DFT results

* Si, Tc in an interstitial position, charge -1, spin 1, about Td symmetry, nucleus: Si with 4 Si at 2.36 Å, 6.08 Å from the atom with the most spin, mean of 24 alike: HSE06 (remark: sensitive to the k-mesh; the isotropic part lacks core polarization) ²⁹Si isotropic hf coupling (Axx + Ayy + Azz)/3 -2.20 MHz, b(²⁹Si) (A∥ = a + 2b) -0.27 MHz